rev-vdW-DF2 predicts that Sb 4-mer on clean Ge(100) reconstructed p(2×2) with buckled dimers (best structure from the search, no reaction with the substrate) (remark: the same calculation in r2SCAN+rVV10 missed its lab check; may include a change of the surface itself; the intact adatom is only metastable) has a binding energy per atom against isolated adatoms (positive if bound) of 0.42 eV and an energy to detach one atom as an isolated adatom of 0.98 eV.